Calculated properties

ZrIrAgIn [F-43m], on the lattice of ZrIrCuIn | LDA | average DOS within approximately ±0.2 eV of the Fermi level 0.690 states/eV per atom | average electron speed at the Fermi level 3.818 10⁵ m/s